Within transition-state theory on r2SCAN+rVV10, tris(methylcyclopentadienyl)yttrium adsorbed on non-crystalline HfO₂ with 6.7 surface OH groups per square nanometer (1.19 nm² cell) (remark: not checked against measurements; crowded by its periodic images; one patch of a glass that a learned potential made) is found to have an E_a(molecular desorption, 250 °C) in the Arrhenius rate law of 1.53 eV, a log10 of the pre-exponential factor for molecular desorption in s⁻¹ at 250 °C of 19.7, a base-10 logarithm of the rate constant for desorption of the intact molecule in s⁻¹ at 150 °C of 1.4, a base-10 logarithm of the rate constant for desorption of the intact molecule in s⁻¹ at 250 °C of 5.0, a base-10 logarithm of the rate constant for desorption of the intact molecule in s⁻¹ at 350 °C of 7.3 and a base-10 logarithm of the rate constant for desorption of the intact molecule in s⁻¹ at 450 °C of 9.0.
The reaction Ta(NtBu)(NMe2)3 → C10H26N4Ta* + H* (by C-H scission; Ta(NtBu)(NMe2)3 = (tert-butylimido)tris(dimethylamido)tantalum) at a full inhibitor layer of butanethiol (bound by BuSH → C4H9S* + ½ H2; 5.9 per nm²), less one molecule per cell, on bare (110) face of molybdenum (1.54 nm² cell, gas at 10 Pa) was studied in transition-state theory on rev-vdW-DF2//r2SCAN+rVV10 (remark: not checked against measurements; from a constrained structure, not a true saddle; with estimated vibrations), where its log10 of the reactive uptake coefficient at 250 °C equals -39.9.
The reaction AlHMe2 → AlMe2* + H* (AlHMe2 = hydridodimethylaluminium) at a full inhibitor layer of aniline (bound by aniline → C6H6N* + ½ H2; 5.4 per nm²) on bare (111) face of copper (1.48 nm² cell) was studied in rev-vdW-DF2//r2SCAN+rVV10 (remark: not checked against measurements; a lower path may exist; an inhibitor lifts off the surface, over an unknown barrier; includes a rearrangement of the surface; the inhibitors move aside, over an unknown barrier; the top may be a constrained point on the way into the layer), where its transition-state energy relative to the separated reactants equals 0.22 eV.
Tricarbonyl(trimethylenemethane)ruthenium adsorbed on a full inhibitor layer of (dimethylamino)trimethylsilane (bound by SiMe3(NMe2) → SiC3H9* + C2H6N*; 1.2 per nm²), less one molecule per cell, on W(110), with half a layer of O in threefold hollows (2×1) (1.70 nm² cell, gas at 10 Pa) was studied in transition-state theory on r2SCAN+rVV10 (remark: not checked against measurements; with estimated vibrations), where its lg θ_eq for molecular adsorption at 250 °C, with no reactions considered equals -6.8.
The reaction MoCl5 → MoCl4* + Cl* at a full inhibitor layer of 2,2,6,6-tetramethyl-3,5-heptanedione (enol) (bound by Hthd → C11H19O2* + ½ H2; 1.7 per nm²), less one molecule per cell, on TiN (100), bare (1.78 nm² cell, gas at 10 Pa) was studied in transition-state theory on optB88-vdW//r2SCAN+rVV10 (remark: not checked against measurements; its electronic state is in doubt; with estimated vibrations), where its k_B T² d ln k/dT for the reaction from the adsorbed state at 400 °C equals 0.85 eV, its log10 of the rate constant from the adsorbed state in s⁻¹ at 400 °C equals 6.8, its log10 of the backward rate constant (s⁻¹) at 400 °C equals 6.9 and its log10 of forward reaction events per site per second at 400 °C, disregarding the reverse reaction equals 4.1.
Within transition-state theory on optB88-vdW//r2SCAN+rVV10, the reaction Ru(EtCp)2 → C14H17Ru* + H* (by C-H scission; Ru(EtCp)2 = bis(ethylcyclopentadienyl)ruthenium) at a full inhibitor layer of aniline (bound by aniline → C6H6N* + ½ H2; 3.0 per nm²) on bare (111) face of rhodium (0.99 nm² cell, gas at 10 Pa) (remark: not checked against measurements; its electronic state is in doubt; r2SCAN+rVV10's magnetism here may be an artefact; with estimated vibrations) is found to have a log10 of the backward rate constant (s⁻¹) at 250 °C of 11.2 and a log10 of the reactive uptake coefficient at 250 °C of -8.9.
Within transition-state theory on r2SCAN+rVV10, the reaction C2H5O* + H2 → EtOH + H* at a full inhibitor layer of ethanol (bound by EtOH + OH* → C2H5O* + H2O; 4.5 per nm²) on hydroxylated m-ZrO₂(-111) surface (4.5 bridging OH/nm²) (1.33 nm² cell, gas at 10 Pa) (remark: this method missed its lab check on layers' densities and losses) is found to have a common logarithm of the net per-site reaction rate in s⁻¹ at 150 °C, competition from other reactions ignored of -17.7, a common logarithm of the net per-site reaction rate in s⁻¹ at 250 °C, competition from other reactions ignored of -12.9, a common logarithm of the net per-site reaction rate in s⁻¹ at 350 °C, competition from other reactions ignored of -9.7 and a common logarithm of the net per-site reaction rate in s⁻¹ at 450 °C, competition from other reactions ignored of -7.5.
The reaction [C4H7O]* + Hf(NMe2)4 → NMe2* + [C4H7O]Hf(NMe2)3* (Hf(NMe2)4 = tetrakis(dimethylamido)hafnium) at a full inhibitor layer of butanal (bound by butanal → C4H7O* + ½ H2; 5.4 per nm²) on bare (111) face of platinum (1.67 nm² cell, gas at 10 Pa) was studied in transition-state theory on optB88-vdW//r2SCAN+rVV10 (remark: not checked against measurements; a structure isn't fully relaxed; from a constrained structure, not a true saddle; the reference layer relaxed to a lower form; with estimated vibrations), where its log10 of the rate constant from the adsorbed state in s⁻¹ at 250 °C equals -22.1.
The reaction Ru(chd)(CO)3 → Ru(CO)3* + chd* (Ru(chd)(CO)3 = tricarbonyl(1,3-cyclohexadiene)ruthenium) on bare (0001) face of cobalt (0.84 nm² cell) was studied in optB88-vdW//r2SCAN+rVV10 (remark: not checked against measurements), where its ΔE, separated reactants → adsorbed products, annealed surface equals -2.55 eV.
The reaction [C10H22Si]H* + RuO4 → [C10H22Si]ORuO2(OH)* at a full inhibitor layer of (dimethylamino)dimethyl(octyl)silane (bound by SiMe2(nOct)(NMe2) + H* → SiC10H23* + C2H7N; 2.8 per nm²), less one molecule per cell, on non-crystalline SiO₂ with 4.1 surface OH groups per square nanometer (1.45 nm² cell, gas at 10 Pa) was studied in transition-state theory on rev-vdW-DF2//r2SCAN+rVV10 (remark: not checked against measurements; one patch of a glass that a learned potential made; the reference layer relaxed to a lower form; the slab has a lower form; with estimated vibrations), where its common logarithm of the net per-site reaction rate in s⁻¹ at 150 °C, competition from other reactions ignored equals -5.6, its common logarithm of the net per-site reaction rate in s⁻¹ at 250 °C, competition from other reactions ignored equals -4.9 and its common logarithm of the net per-site reaction rate in s⁻¹ at 350 °C, competition from other reactions ignored equals -5.9.
The reaction C5H14NSi* → CH2* + C4H12NSi* at a full inhibitor layer of (dimethylamino)trimethylsilane (bound by SiMe3(NMe2) → SiC5H14N* + ½ H2; 2.2 per nm²) on bare (10-10) face of ruthenium (0.92 nm² cell) was studied in transition-state theory on optB88-vdW//r2SCAN+rVV10 (remark: r2SCAN+rVV10 missed its lab check on layers' densities and losses; its electronic state is in doubt; r2SCAN+rVV10's magnetism here may be an artefact; the products may lie far above their lowest places; with estimated vibrations), where its log10 of the backward rate constant (s⁻¹) at 250 °C equals 8.1.
The reaction N-H* + Ru(PhEt)(Et-chd) → N-Ru(PhEt)(Et-chd·H)* (Ru(PhEt)(Et-chd) = (1-ethyl-1,4-cyclohexadiene)(ethylbenzene)ruthenium) on F/NH-terminated amorphous Si₃N₄ (4.3 F nm⁻², 4.3 NH nm⁻²) (1.16 nm² cell) was studied in ωB97M-V//r2SCAN+rVV10 (remark: not checked against measurements; its edge-sharing tetrahedra may be unusually reactive; one patch of a glass that a learned potential made; the path runs on past a lower product; the slab has a lower form), where its final-state energy with products adsorbed, relative to reactants at infinite separation equals 0.35 eV.
Within transition-state theory on optB88-vdW//r2SCAN+rVV10, the reaction Hf(NMe2)4 → Hf(NMe2)3* + NMe2* (Hf(NMe2)4 = tetrakis(dimethylamido)hafnium) at a full inhibitor layer of (dimethylamino)trimethylsilane (bound by SiMe3(NMe2) → SiC5H14N* + ½ H2; 1.9 per nm²) on clean distorted cubic-phase TaN(100) (1.54 nm² cell, gas at 10 Pa) (remark: not checked against measurements; from a constrained structure, not a true saddle; its electronic state is in doubt; the ideal slab's distortion is peculiar to this cell; the top is only an upper limit; the top may be a constrained point on the way into the layer; the top of the way in, as none of the reaction's own was located; with estimated vibrations) is found to have a log10 of the rate constant from the adsorbed state in s⁻¹ at 250 °C of -0.8.
Within rev-vdW-DF2//r2SCAN+rVV10, bis(ethylcyclopentadienyl)ruthenium adsorbed on a full inhibitor layer of butanethiol (bound by BuSH → C4H9S* + H*; 2.5 per nm²) on TiC (100), bare (1.21 nm² cell) (remark: not checked against measurements) is found to have an adsorption energy of the intact molecule, negative when bound of -0.93 eV.
Within transition-state theory on HSE06-D3(BJ)//r2SCAN+rVV10, aniline adsorbed on Ge(100)-(2×1) with two H per dimer, one on each dimer atom (1.28 nm² cell, gas at 10 Pa) (remark: not checked against measurements) is found to have a lg θ_eq for molecular adsorption at 250 °C, with no reactions considered of -7.9.
The reaction Mo(CO)2(NO)* + H2 → Mo(CO)(NO)(H2)* + CO on Cu2O(100) with 5.6 bridging OH per nm² (a model of copper's native oxide), carrying the product of O-H* + Mo(MeCp)(CO)2(NO) → O-Mo(CO)2(NO)* + MeCpH (1.43 nm² cell) was studied in rev-vdW-DF2//r2SCAN+rVV10 (remark: not checked against measurements; the reference surface relaxed to a lower form; the surface rearranged as it relaxed), where its final-state energy with products adsorbed, relative to reactants at infinite separation equals 1.16 eV, its overall reaction energy, separated reactants to separated products equals 1.35 eV and its by-product desorption energy equals 0.19 eV.